Computed values

Compound & Symmetry & Functional & Result \\
\hline
orthorhombic Ba$_{3}$In$_{2}$Sb$_{4}$ & Pnnm & r2SCAN+rVV10 & band centre from the valence band top (filled shells, Sb 5s) -8.71 eV; electrons per atom (filled shells, Sb 5p) 4.3; band centre from the valence band top (filled shells, Sb 5p) -1.71 eV \\
monoclinic BaPb$_{5}$S$_{6}$ & C2/m & r2SCAN+rVV10 & band centre from the valence band top (filled shells, S 3p) -2.21 eV \\
orthorhombic EuICl & Pnma & r2SCAN+rVV10 & band centre from the valence band top (filled shells, Cl 3p) -5.15 eV \\
monoclinic Li$_{2}$Ba$_{2}$CeS$_{5}$ & C2/m & r2SCAN & band centre from the valence band top (filled shells, S 3p) -1.23 eV \\
monoclinic Cs$_{4}$NpBr$_{7}$ & C2/m & r2SCAN+U & band centre from the valence band top (filled shells, Br 4p) -1.95 eV \\
triclinic GaH$_{4}$Br & P1 & r2SCAN+rVV10 & band centre from the valence band top (filled shells, Br 4p) -2.05 eV \\
CsCuUTe3 & Cmcm & r2SCAN+rVV10 & band centre from the valence band top (filled shells, U 5f) -0.51 eV; electrons per atom (filled shells, Te 5s) 1.7; band centre from the valence band top (filled shells, Te 5s) -10.67 eV; electrons per atom (filled shells, Te 5p) 4.6; band centre from the valence band top (filled shells, Te 5p) -2.19 eV \\
rhombohedral AlCr$_{3}$VS$_{8}$ & R3m & r2SCAN & band centre from the valence band top (filled shells, S 3p) -3.17 eV \\
monoclinic NaBiCuBr$_{5}$ & C2/c & r2SCAN+rVV10 & band centre from the valence band top (filled shells, Br 4p) -3.13 eV \\
orthorhombic CsGd$_{2}$Ag$_{3}$Se$_{5}$ & Cmcm & r2SCAN+rVV10 & band centre from the valence band top (filled shells, Gd 4f) -4.98 eV; electrons per atom (filled shells, Se 4p) 4.8; band centre from the valence band top (filled shells, Se 4p) -2.47 eV \\
monoclinic CsGa$_{3}$S$_{5}$ & P2$_{1}$/c & r2SCAN+rVV10 & band centre from the valence band top (filled shells, S 3p) -2.02 eV \\
rhombohedral InTi$_{4}$Te$_{8}$ & R3m & r2SCAN+rVV10 & band centre from the valence band top (filled shells, Te 5s) -11.06 eV; electrons per atom (filled shells, Te 5p) 4.4; band centre from the valence band top (filled shells, Te 5p) -2.65 eV \\
orthorhombic CsYBeTe$_{3}$ & Cmcm & r2SCAN+rVV10 & band centre from the valence band top (filled shells, Te 5p) -2.02 eV \\
GdSeCl & Pmmn & r2SCAN+rVV10 & band centre from the valence band top (filled shells, Cl 3p) -2.93 eV \\
orthorhombic Tl$_{2}$AgBr$_{3}$Cl & Amm2 & r2SCAN+rVV10 & band centre from the valence band top (filled shells, Br 4p) -2.11 eV; electrons per atom (filled shells, Cl 3p) 5.4; band centre from the valence band top (filled shells, Cl 3p) -2.63 eV \\
monoclinic ZnInGaBr$_{4}$ & P2$_{1}$/m & r2SCAN+rVV10 & band centre from the valence band top (filled shells, Ga 4s) -3.14 eV; electrons per atom (filled shells, Ga 4p) 0.9; electrons per atom (filled shells, Br 4p) 5.5; band centre from the valence band top (filled shells, Br 4p) -2.33 eV \\
rhombohedral AgAsSe$_{2}$ & R$\bar{3}$m & r2SCAN & band centre from the valence band top (filled shells, Se 4p) -3.41 eV \\
CsTl2AgBr4 & Cmcm & r2SCAN+rVV10 & band centre from the valence band top (filled shells, Ag 4d) -2.63 eV; electrons per atom (filled shells, Br 4p) 5.5; band centre from the valence band top (filled shells, Br 4p) -2.11 eV \\
trigonal RbNaUBr$_{6}$ & P$\bar{3}$1c & r2SCAN+U & band centre from the valence band top (filled shells, Br 4p) -1.68 eV \\
triclinic Rb$_{2}$CeCuCl$_{8}$ & P$\bar{1}$ & r2SCAN+U+rVV10 & band centre from the valence band top (filled shells, Cu 3d) -3.19 eV; electrons per atom (filled shells, Cl 3p) 5.5; band centre from the valence band top (filled shells, Cl 3p) -1.42 eV \\
GaRhS3 & Pnma & r2SCAN & band centre from the valence band top (filled shells, S 3p) -3.10 eV \\
orthorhombic SrNiNpS$_{3}$ & Cmcm & r2SCAN & band centre from the valence band top (filled shells, S 3p) -4.02 eV \\
BeZnSn2As4 & I-42m & r2SCAN & band centre from the valence band top (filled shells, As 4s) -10.93 eV; electrons per atom (filled shells, As 4p) 3.8; band centre from the valence band top (filled shells, As 4p) -2.86 eV \\
orthorhombic BaLa$_{2}$S$_{4}$ & Cmcm & r2SCAN+rVV10 & band centre from the valence band top (filled shells, S 3p) -1.22 eV \\